r²SCAN gives a (010)-oriented surface of indium gallium aluminum arsenide InGaAlAs$_{3}$ (space group Imm2, no. 44) (film 8.2 angstroms in thickness) an electron affinity χ of 3.94 eV. PET-MAD-S 1.6 (machine-learned potential) gives Sn2Ge6TeSSe6 (space group Cm) (remark: doubtful: it includes the strain energy of another functional's geometry) a ΔE$_{f}$ of -0.20 eV per atom.